Calculated properties

r2SCAN gives N_O in a-InGaZnO4 (on a threefold O site with Ga (1.89, 1.89 Å) and In (2.20 Å) neighbors in the defect-free host, Fermi energy at the conduction band edge, with respect to ½N2 and ½O2) (remark: a learned potential made the glass; not checked against measurements, and a related check on crystals missed; one site in one model) a formation energy (charge +1) of 4.94 eV and a formation energy (charge -1) of 4.13 eV.

r2SCAN predicts that an O atom (bonded to 3 In at 2.07 to 2.17 Å) in amorphous In-Ga-Zn-O (In:Ga:Zn = 10:1:1) (defect-free quenched configuration #3) (remark: such values missed their lab check; a learned potential made the glass) has a quadrupole coupling C_Q of ¹⁷O of 6.41 MHz and a field-gradient asymmetry η of 0.28.

r²SCAN+rVV10 predicts that pseudomorphic ruthenium on rhodium (100) has a biaxial misfit strain (positive if stretched) (against fcc (100) at the same volume per atom) of 0.5 %.

ωB97M-V//PBE0-D3(BJ) predicts that the gas-phase reaction In(OEt)3 → InH(OEt)2 + MeCHO (remark: not checked against measurements) has a reaction enthalpy at 298 K of 68.6 kJ/mol, a Gibbs energy of reaction at 298 K and 1 bar of 19 kJ/mol, a Gibbs energy of reaction at 500 K and 1 bar of -18 kJ/mol and a Gibbs energy of reaction at 700 K and 1 bar of -56 kJ/mol.

optB88-vdW//rev-vdW-DF2 predicts that the reaction acac* + NH3* → Hacac* + NH2* on Cu(111) (Hacac: acetylacetone (enol), acac: acetylacetonate) (remark: the same calculation in rev-vdW-DF2 missed its lab check; a lower minimum lies just before the saddle) has an activation barrier from the separately adsorbed reactants of 0.82 eV.

RPBE//rev-vdW-DF2 gives the reaction Mo((CH3)3CN)2(N(CH3)2)2* → Mo((CH3)3CN)(N(CH3)2)2* + (CH3)3CN* on Mo(110) precovered with 24.0 B per nm² (surface cell area 1.75 nm²) (remark: the saddle has no imaginary mode on a rigid slab; the surface itself rearranges; the search may have missed a lower arrangement of the layer; DFT didn't follow the whole path) an energy of the transition state relative to the gas-phase reactant of 0.31 eV and an energy of the transition state less that on the clean surface, both relative to the gas of 0.54 eV.

r²SCAN on r²SCAN+rVV10 geometries predicts that a surface Ir atom (bonded to 9 Ir, and to O of the adsorbate; 0.1 Å above the adsorbate-free surface's top heavy atom) beside reacted MoOCl4 (split into Cl3MoO (on Ir) and Cl (on Ir)) on adsorbate-free Ir (111) facet (at a coverage of 0.98/nm²) (remark: other products may be lower) has a Bader charge of Ir (ground state) of 0.14 e and a Bader charge of Ir (with the core hole, counting its charge) of -0.02 e.

r²SCAN+rVV10 predicts that SiMeCl3 adsorbed on bare Ge(100), with buckled dimers (p(2×2)) (molecularly adsorbed at 0.78 per nm²) (remark: at best metastable, as a reacted form is lower in r2SCAN+rVV10) has a shortest nonbonded distance from adsorbate Cl to surface Ge of 3.11 Å, a largest change in Si-Cl bond length on adsorption of 0.022 Å, a largest change in Si-C bond length on adsorption of -0.005 Å and a largest change in C-H bond length on adsorption of 0.001 Å.

optB88-vdW//rev-vdW-DF2 gives MoO2(HCl)N* on the Mo/N-terminated β-Mo2N(001) surface (remark: the same calculation in rev-vdW-DF2 missed its lab check; some starts fell apart, so it may be short-lived) a formation energy (against Mo(s), HCl(g), NH3(g), H2O(g) and H2(g)) of -2.65 eV.

HSE06 gives an O atom (bonded to 3 Hf at 1.99 to 2.32 Å; 3.3 Å from the defect's centre; 3.0 Å into the amorphous HfO2 from the interface) at an O vacancy (charge +2; 4.2 Å into the amorphous HfO2 from the interface) in a stack of HfO2 on Si(001) (remark: one small model of the interface; includes a wider rearrangement of the stack; atoms move off their sites; the defect has rebonded away from its first site; not converged with the cell's size) an intrinsic-atomic-orbital (IAO) charge of O (ground state) of -0.78 e.

r2SCAN gives an O atom (bonded to 1 In, 1 Ga and 1 Zn; 2.86 Å from the defect) at an O vacancy (charge 0; the missing O was bonded to 3 Ga; nearest metals Ga at 1.4 Å, Ga at 1.6 Å, Ga at 2.1 Å, Ga at 2.8 Å and Ga at 3.4 Å) in amorphous In-Ga-Zn-O (In:Ga:Zn = 1:4:1) (remark: not checked against measurements; a learned potential made the glass; with the core hole its sign may differ) an initial-state O 1s binding-energy shift (relative to its element's mean in the defect-free film) of -0.74 eV and an initial-state O 1s binding-energy shift (relative to the same atom without the defect) of -0.29 eV.

ωB97M-V//ωB97X-D3(BJ) predicts that the gas-phase dissociation TiCp(NH2)3⁺ (rearranged) → TiCp(NH2)2 + NH2⁺ (remark: not checked against measurements) has a dissociation energy at 0 K of 6.49 eV.

transition-state theory on HSE06-D3(BJ)//r²SCAN+rVV10 gives the reaction Si-H* + Hf(OMe)4 → Si-Hf(OMe)3* + MeOH (ligand exchange on a hydrogen-ended surface) on dimerized Si(100)-(2×1), θ(H) = 1 ML, one H on every dimer atom (1.18 nm² surface cell) (remark: not checked against measurements; the products lie above the transition state) a log10 of the rate constant of crossing the barrier in s⁻¹ (from the adsorbed state, 100 °C) of -1.7, a log10 of the rate constant of crossing the barrier in s⁻¹ (from the adsorbed state, 200 °C) of 1.4, a log10 of the rate constant of crossing the barrier in s⁻¹ (from the adsorbed state, 300 °C) of 3.4 and a log10 of the rate constant of crossing the barrier in s⁻¹ (from the adsorbed state, 400 °C) of 4.8.

optB88-vdW//rev-vdW-DF2 gives the reaction cyclo[CH(SiCl3)CHCHCHCH]* → (Cp)* + SiCl3* on Co/Si-terminated CoSi(100) (remark: not checked against measurements) a reaction energy (each species adsorbed separately) of -0.90 eV.

ωB97M-V//r²SCAN+rVV10 predicts that the reaction CH3O3S* + H* → MeSO3H at a full inhibitor layer of methanesulfonic acid (bound by MeSO3H + OH* → CH3SO3* + H2O; 4.2 per nm²) on amorphous HfO2 with 6.7 OH per 100 Å² of surface (1.19 nm² supercell) (remark: r2SCAN+rVV10 missed its lab check on layers' densities and losses; one patch of a glass that a learned potential made) has a reaction energy (to the separated products) of 2.52 eV.

r²SCAN+rVV10//rev-vdW-DF2 predicts that B2(ads) on Rh(211) (remark: the same calculation in rev-vdW-DF2 missed its lab check; the slab's lower magnetic state isn't used) has a formation energy (against BH3(g) and H2(g)) of -3.32 eV.

r²SCAN+rVV10 gives the reaction [C5HF6O2]* + Mo(CO)6 → [C5HF6O2]Mo(CO)5* + CO at a full inhibitor layer of hexafluoroacetylacetone (enol) (bound by Hhfac + OH* → C5HO2F6* + H2O; 2.7 per nm²), less one molecule per cell, on amorphous Al2O3 with 7.2 OH per 100 Å² of surface (1.11 nm² supercell) (remark: one patch of a glass that a learned potential made; the slab has a lower form) a Bader charge of the reacting O atom at the transition state of -1.21 e, a Bader charge of the reacting Mo atom at the transition state of 1.43 e and a Bader charge of the reacting C atom at the transition state of 1.22 e.

PBEsol predicts that the junction with 4 atomic layers of NaCl-type TaN(001) sandwiched between bcc Mo(110) electrodes (films in order from the bottom, supercell of 7/5/7 surface cells, strained ≤ 0.9% to match, close-packed rows of each film at 9° then 9° to those of the film below) (remark: the same calculation in r2SCAN missed its lab check; an idealized interface) has a work of adhesion (between the TaN and the upper Mo) of 3.59 J/m².

r2SCAN predicts that nitrogen substituting for oxygen in amorphous indium gallium zinc oxide (In:Ga:Zn = 1:3:2) (n-type limit (E_F at the CBM), chemical potentials set by ½N2 and ½O2, original first shell of the O site: Ga at 1.89 Å, Zn at 1.99, 1.99 and 2.00 Å) (remark: a learned potential made the glass; not checked against measurements, and a related check on crystals missed; a single hole may be bound too weakly; one site in one model) has a formation energy (charge 0) of 4.90 eV.

rev-vdW-DF2 gives a single Al_Si defect in the first atomic layer of Ni/Si-terminated NiSi(111) (lattice parameters b < a < c) a height of Al above the clean surface's top atoms of -0.01 Å, a displacement of Al from the lattice site of 0.04 Å, a distance from Al to the nearest Ni of 2.36 Å, a distance from Al to the nearest Si of 2.55 Å, a Bader charge of Al of 1.40 e and a largest displacement of a host atom of 0.09 Å.

optB88-vdW//r²SCAN+rVV10 predicts that the reaction butanal → C4H8O* (in which its C bonds to the surface's N) on bare (100) face of TiN (1.16 nm² supercell) (remark: not checked against measurements) has a reaction energy (from the separated reactants to the adsorbed products) of -1.02 eV.

HSE06 predicts that a Ga DB (As_2O back-bonded) near Al2O3/GaAs(001) with Ga termination (0.8 Å into the GaAs from interface 1, the upper cation-terminated (001) face of GaAs against Al2O3, total charge 0, reaction: Ga-H → bare Ga + H in a nearby bond) (remark: one path at one site in one model; the bonds that change differ from those named; a higher saddle may be missing; more than one step, with one saddle converged; not checked against measurements) has a forward barrier of 2.14 eV and a reverse barrier of 0.68 eV.

PBEsol on HSE06 geometries predicts that Cu on Zn's site next to a vacancy of Zn in wurtzite ZnO (space group P63mc) (charge -1, spin 1, about Cs symmetry, nucleus: Zn with 4 O at 1.95 to 2.03 Å, 3.22 Å from the atom with the most spin, mean of 2 alike) has a quadrupole coupling eQVzz/h of ⁶⁷Zn of 8.60 MHz and a net spin on the atom (in its Voronoi cell) of 0.008 electrons.

ωB97M-V//r²SCAN+rVV10 with a CCSD(T) cluster correction gives the etch step (*N)2(*NH)SiH + HF(g) + H2O(g) → (*N)2(*NH)SiF + H2(g) + H2O(g) (HF replacing H, with H2O as the proton's relay) on β-Si3N4(0001) with 6.0 Si-H and 6.0 NH per nm² (1.50 nm² surface cell) (remark: r2SCAN+rVV10 missed its lab check on barriers) an activation barrier (from the adsorbed state) of 1.89 eV, a transition-state energy (relative to the separated reactants) of 1.02 eV and a reverse barrier (from the adsorbed products) of 2.96 eV.